DFT results

MACE-MPA-0 (machine-learned potential) predicts that Zr₄Al₂CO (space group P3̄m1) (remark: without LO-TO splitting) has a highest zone-center phonon frequency of 488 cm-1.
DFT (PBE) predicts that TeSe5 (space group C2) (at 4.5 GPa) has a lowest optical phonon at the zone centre (negative if imaginary) of 48.74 cm⁻¹.